{"compound": "amorphous Ga-Zn mixed oxide with a molar Ga-to-Zn ratio of 5:1", "system": "Ga atom (bonded to 5 O; 3.31 Å from the defect) at an O vacancy holding one H (charge +1; as H on metal; the missing O was bonded to 3 Ga; nearest metals Ga at 1.7 Å, Ga at 2.3 Å, Ga at 2.5 Å, Ga at 2.9 Å and Ga at 3.3 Å)", "method": "HSE06 on r2SCAN geometries", "remark": "such values missed their lab check; a learned potential made the glass", "⁷¹Ga quadrupole coupling C_Q (eQV_zz/h) [MHz]": 15.1}
{"compound": "amorphous In-Ga-Zn-O (In:Ga:Zn = 1:2:1)", "system": "Ga atom (bonded to 4 O; 2.46 Å from the defect) at an O vacancy holding two H (charge +2; as one H on metal and a hydroxyl; the missing O was bonded to 2 Ga and 1 Zn; nearest metals Ga at 1.6 Å, Zn at 2.7 Å, Ga at 2.8 Å, Ga at 2.8 Å and Ga at 3.1 Å)", "method": "HSE06 on r2SCAN geometries", "remark": "such values missed their lab check; a learned potential made the glass; the sign means little, as η is near 1", "⁷¹Ga quadrupole coupling C_Q (eQV_zz/h) [MHz]": -22.4}
{"compound": "amorphous Ga-Zn oxide (Ga:Zn = 2:1)", "system": "Ga atom (bonded to 5 O at 1.87 to 2.14 Å), defect-free, quenched sample 5", "method": "r²SCAN", "remark": "such values missed their lab check; a learned potential made the glass", "⁷¹Ga quadrupole coupling C_Q (eQV_zz/h) [MHz]": 12.9, "electric field gradient asymmetry parameter": 0.74}
{"compound": "amorphous In-Ga mixed oxide with a molar In-to-Ga ratio of 2:1", "system": "Ga atom (bonded to 4 O; 3.95 Å from the defect) at an O vacancy holding one H (charge +1; as H on metal; the missing O was bonded to 4 In; nearest metals In at 2.1 Å, In at 2.1 Å, In at 2.4 Å, In at 2.5 Å and Ga at 3.4 Å)", "method": "r²SCAN", "remark": "such values missed their lab check; a learned potential made the glass", "⁷¹Ga quadrupole coupling C_Q (eQV_zz/h) [MHz]": -23.9, "electric field gradient asymmetry parameter": 0.89}
{"compound": "amorphous In-Ga mixed oxide with a molar In-to-Ga ratio of 1:5", "system": "Ga atom (bonded to 5 O at 1.91 to 1.98 Å), pristine, quenched model 5", "method": "r²SCAN", "remark": "such values missed their lab check; a learned potential made the glass", "⁷¹Ga quadrupole coupling C_Q (eQV_zz/h) [MHz]": 16.4, "electric field gradient asymmetry parameter": 0.46}
{"compound": "amorphous Ga2O3", "system": "Ga atom (bonded to 4 O at 1.84 to 1.86 Å) (the lower in coupling of 2 such), defect-free, quenched sample 8", "method": "r²SCAN", "remark": "such values missed their lab check; a learned potential made the glass", "⁷¹Ga quadrupole coupling C_Q (eQV_zz/h) [MHz]": -21.7, "electric field gradient asymmetry parameter": 0.78}
{"compound": "amorphous In-Ga mixed oxide with a molar In-to-Ga ratio of 1:2", "system": "Ga atom (bonded to 5 O; 3.65 Å from the defect) at an O vacancy (charge +2; the missing O was bonded to 2 Ga; nearest metals Ga at 1.9 Å, Ga at 2.7 Å, Ga at 2.8 Å, In at 2.8 Å and Ga at 3.1 Å)", "method": "LAK on r2SCAN geometries", "remark": "such values missed their lab check; a learned potential made the glass", "⁷¹Ga quadrupole coupling C_Q (eQV_zz/h) [MHz]": 20.8}
{"compound": "amorphous In-Ga-Zn-O (In:Ga:Zn = 1:4:1)", "system": "Ga atom (bonded to 5 O at 1.83 to 2.17 Å) (the lower in coupling of 2 such), pristine, quenched model 7", "method": "r²SCAN", "remark": "such values missed their lab check; a learned potential made the glass", "⁷¹Ga quadrupole coupling C_Q (eQV_zz/h) [MHz]": 17.8, "electric field gradient asymmetry parameter": 0.34}
{"compound": "amorphous InGaZnO4", "system": "Ga atom (bonded to 4 O; 3.30 Å from the defect) at an O vacancy holding one H (charge -1; as H on metal; the missing O was bonded to 2 In, 1 Ga and 1 Zn; nearest metals In at 1.8 Å, Zn at 1.9 Å, Ga at 2.3 Å, In at 2.6 Å and Zn at 3.0 Å)", "method": "HSE06 on r2SCAN geometries", "remark": "such values missed their lab check; a learned potential made the glass; it may ionize in a larger cell; metals trap two of the electrons, and in HSE06 such forms are almost never as stable as charge +1; the sign means little, as η is near 1", "⁷¹Ga quadrupole coupling C_Q (eQV_zz/h) [MHz]": -22.5}
{"compound": "amorphous Ga-Zn mixed oxide with a molar Ga-to-Zn ratio of 1:1", "system": "Ga atom (bonded to 5 O; 3.89 Å from the defect) at an O vacancy (charge 0; the missing O was bonded to 1 Ga and 2 Zn; nearest metals Ga at 1.4 Å, Zn at 1.5 Å, Zn at 1.8 Å, Ga at 3.3 Å and Ga at 3.4 Å)", "method": "HSE06 on r2SCAN geometries", "remark": "such values missed their lab check; a learned potential made the glass", "⁷¹Ga quadrupole coupling C_Q (eQV_zz/h) [MHz]": 18.2}
{"compound": "amorphous In-Ga mixed oxide with a molar In-to-Ga ratio of 1:1", "system": "Ga atom (bonded to 4 O; 3.58 Å from the defect) at an O vacancy (charge +2; the missing O was bonded to 2 In and 1 Ga; nearest metals In at 2.1 Å, In at 2.7 Å, Ga at 3.0 Å, Ga at 3.0 Å and Ga at 3.2 Å)", "method": "LAK on r2SCAN geometries", "remark": "such values missed their lab check; a learned potential made the glass; includes a lasting rearrangement of the glass", "⁷¹Ga quadrupole coupling C_Q (eQV_zz/h) [MHz]": -16.5}